First-principles data

DFT (r2SCAN) gives Ge impurity at the (11-21) symmetric tilt boundary with [1-100] tilt axis in hexagonal close-packed Ru (Ru substitutional site, 3.2 Å off the boundary plane, 1 solute/0.84 nm²) (remark: this method missed its lab check) an energy of the segregated solute minus that of the solute on a substitutional site in bulk Ru of -0.07 eV.